C2 Hf4 P1 Zn1 (P-6m2) | r2SCAN+SOC | formation enthalpy -0.93 eV/atom